## HfPd6Ge6 in P6/mmm, #191
DFT-LDA results
remark: doubtful: it includes the strain energy of another functional's geometry
formation energy per atom: -0.4 eV/atom

## TiV3Mn4 in Fmmm, #69
r2SCAN meta-GGA results
remark: doubtful
N(E) within ~0.4 eV of EF: 0.404 states/eV per atom
spin polarization near the Fermi level: -41.74 %
maximum spin magnetic moment on a single atom: 1.302 μB

## Ca4SbBr5 in C2/m, #12, ε_[010] = +3%, uniaxial
rSCAN results
calculated lowest direct band-gap energy E_dir: 1.948 eV

## SbSeBr in P63mc, #186
r2SCAN+D4 results
formation energy per atom: -0.5 eV/atom

## Ni2RhAl4 in R-3m, #166
r2SCAN meta-GGA results
formation energy per atom: -0.8 eV/atom

## Bi2O3 in R3m, #160
MACE-MPA-0 (machine-learned potential) results
remark: doubtful: it includes the strain energy of another functional's geometry
formation energy per atom: -1.3 eV/atom
lab value: Bi2O3 (P21/c): formation enthalpy = -578 kJ/mol, or -1.198 eV/atom (298 K)

## V2WFe2 in R-3m, #166
r2SCAN meta-GGA results
remark: doubtful
magnetic moment per atom: 0.6 μB per atom

## ScMn2Sn2 in I4/mmm, #139
GGA-PBEsol results
remark: not the ground state
magnetic moment per atom: 0.9 μB per atom